First-principles data

CaTiO3 (perovskite, 8 f.u.) with 1 N-for-O and 1 F-for-O substitutions, lowest arrangement found, stress-free, space group P1 by HSE06 on r2SCAN+rVV10 geometries (remark: not checked against measurements) -> calculated band gap 3.58 eV
ordered In0.125Al0.875N [Cm, monoclinic], Si-for-N substitution, an ordered alloy, on the 2a site with 4 Al neighbours at a mean 1.94 Å, with the pure elements as reservoirs by HSE06 (remark: not checked against measurements) -> formation energy with Fermi level in mid gap 7.18 eV, most stable charge with Fermi level in mid gap 0.00 e, formation energy with Fermi level at valence band top (charge +1) 5.24 eV, formation energy with Fermi level at valence band top (charge 0) 7.18 eV, formation energy with Fermi level at valence band top (charge -1) 9.80 eV
the second intermediate in the aqueous cleavage of the Si-N bond of Si(NH2)3-NHBH2 (a cluster model of SiBN) by HF, 3 further explicit waters, etchant at 1 mol/L, associative path; at this point: adduct by ωB97M-V/SMD//B3LYP-D4 -> Si-N Wiberg bond order (bond to the leaving group) 0.58, intrinsic atomic orbital charge on the central Si 1.77 e, intrinsic atomic orbital charge on the leaving N -0.90 e
Σ17 (223) symmetric grain boundary with tilt axis [1-10] in fcc-Rh by PBEsol (remark: not checked against measurements) -> work of separation 4.14 J/m²